Calculated properties

When TlCsCl2 (R3m, No. 160) is calculated with HSE06, the calculated maximum gap around the Fermi energy is 4.451 eV and the calculated electronic gap between occupied and empty levels is 4.451 eV. We ran r²SCAN on Te replacing Se (TeSe) in NiSeO4 (Cmcm, No. 63) (substituted fraction x = 1/6) (remark: doubtful: two programs disagree under PBEsol) and found that its substitutional energy is -0.39 eV. When a freestanding sheet of RhSbSe4 (C2/m, No. 12) (1-layer slab) is calculated with r²SCAN, the IP is 5.83 eV. When a (110) film of TiV2 (about 9 Å thick, with Zr for the outermost Ti) is calculated with HSE06, the work function is 4.32 eV. We ran r²SCAN on Na substituting for Ge in GeS2 (I-42d) (1 in 10) and found that its doped-site bond distance d_avg, averaged over the 4 nearest neighbours is 2.859 angstrom and its lattice volume change on a per-atom basis is 2.899 %. When AlRhIrMg (F-43m, No. 216) is calculated with PET-OMat-S (machine-learned potential), the lowest optical phonon frequency at Γ (imaginary shown as negative) is 164.5 cm^-1. When a neutral Te vacancy (site 1 of 2) in Sc6GeAs2Te3 (P-1) (36-atom cell, from the pure elements) is calculated with SOGGA (remark: doubtful: it includes the strain energy of another functional's geometry), the defect formation enthalpy ΔH_f is 3.64 eV. We ran SevenNet-l3i5 (machine-learned potential) on ZnO2 (Pa-3) and found that its cell volume per atom is 10.1 A^3/atom. We ran HSE06 on Al2GaY (P4/mmm, No. 123) and found that its DOS near E_F (about ±0.4 eV) is 0.292 states/eV per atom. When a neutral H monovacancy (VH) in PdLiH (P4/mmm, No. 123) (48-atom supercell, referenced to the pure elements) is calculated with r²SCAN, the defect formation enthalpy ΔH_f is 0.17 eV. We ran r²SCAN on AlBiAg2S4 (Pmn2_1, No. 31) and found that its ΔH_f is -0.58 eV/atom. We ran r2SCAN+SOC on the AlPt5(110) surface (P4/mmm, No. 123) (7.9 Å thick) (remark: doubtful: it includes the strain energy of another functional's geometry) and found that its specific surface energy is 1.94 J/m2. When a neutral Se monovacancy (VSe) in Cu3Sr2Se2O2 (I4/mmm, No. 139) (36-atom supercell, referenced to the pure elements) is calculated with r²SCAN (remark: doubtful: a missing or small moment may come from starting with too little spin, or none), the defect formation enthalpy ΔH_f is 3.03 eV. We ran rVV10 on the SrLiP(11-20) surface (P6_3/mmc, No. 194) (8.7 Å thick) (remark: doubtful: it includes the strain energy of another functional's geometry) and found that its specific surface energy is 0.99 J/m2. When HfCa6S8 (Fm-3m, No. 225) is calculated with PBEsol, the K_0 is 55 GPa. We ran r²SCAN on the ZnIr3(100) surface (Imm2, No. 44) (4.1 Å thick) and found that its work function is 4.67 eV. We ran HSE06 on Ge replacing In (GeIn) (next to 4 Sb) in AlInPSb (R3m, No. 160) (substituted fraction x = 1/8) (remark: doubtful: it includes the strain energy of another functional's geometry) and found that its substitutional energy is 0.92 eV. When the Ni4Co3Fe(11-20) surface (R3m, No. 160) (3.7 Å thick) is calculated with MEAM (force field), the specific surface energy is 2.05 J/m2. We ran r2SCAN+rVV10 on Ag3CuAl3 (I4mm) and found that its DOS near E_F (about ±0.4 eV) is 0.253 states/eV per atom. We ran r2SCAN+SOC on the AgW(100) surface (Cmme, No. 67) (6.3 Å thick) and found that its specific surface energy is 2.02 J/m2. We ran PET-OMat-S (machine-learned potential) on Au2Pd2V (I4/mmm, No. 139) and found that its elastic constant C44 is 43.91 GPa, its Voigt-Reuss-Hill Poisson ratio ν_VRH is 0.372, its polycrystalline longitudinal elastic wave velocity v_l is 3.840 km s⁻¹, its speed of sound (shear waves, polycrystal) is 1.732 km s⁻¹ and its Debye temperature from elastic constants is 231.0 K. We ran LDA on a neutral Mo monovacancy (VMo) in Al2CuMo (Cmmm, No. 65) (calculated in a cell of 32 atoms) and found that its DOS near E_F (about ±0.4 eV) is 0.370 states/eV per atom. When a neutral N monovacancy (VN) (site 2 of 3) in Nb2ZrN3 (P-6m2, No. 187) (calculated in a cell of 48 atoms) is calculated with v2-sregTM, the DOS near E_F (about ±0.4 eV) is 0.370 states/eV per atom. When Ga3Al5As6Sb2 (R3m) is calculated with PET-MAD-S 1.6 (machine-learned potential), the K_0 is 61 GPa. When a freestanding sheet of CrAgP2S6 (P2/c, No. 13) (1-layer slab) is calculated with r2SCAN+rVV10 (remark: not the ground state), the IP is 6.28 eV. When the AlCuPt4Co2(010) surface (Cm, No. 8) (5.4 Å thick) is calculated with PET-OMat-S (machine-learned potential), the specific surface energy is 1.77 J/m2. We ran PBEsol+DMFT on the CoFeMn2(100) surface (I4/mmm, No. 139) (5.2 Å thick) and found that its largest screened d-shell local moment in the paramagnetic phase is 2.962 μ_B and its largest equal-time local magnetic moment of any d shell is 3.301 μ_B. When the (100) surface of MgPt5Pd2 (I4/mmm) (9.7 Å film) is calculated with r²SCAN, the work function is 5.15 eV. We ran r2SCAN+D3(BJ) on neutral Mo on the vanadium site (Mo(V)) in MoV3Ta2 (R-3m, No. 166) (calculated in a cell of 24 atoms) and found that its DOS near E_F (about ±0.4 eV) is 0.530 states/eV per atom. We ran r²SCAN on a neutral Y monovacancy (VY) (next to 3 Se and 3 Te) in Y6Te3Se2 (C2/m, No. 12) (calculated in a cell of 33 atoms) and found that its average displacement of first-nearest-neighbor atoms away from the defect site is -0.018 angstrom and its largest atomic shift in the host crystal is 0.077 angstrom. When Nb replacing Sn (NbSn) in chalcopyrite SnZnSb2 (substituted fraction x = 1/8) is calculated with HISS, the net spin magnetic moment per cell is 1 μ_B and the maximum site-projected spin moment is 0.869 μ_B. When MgK2GeSe4 (I-42m, No. 121) is calculated with PBEsol, the lowest optical phonon frequency at Γ (imaginary shown as negative) is 78.59 cm^-1.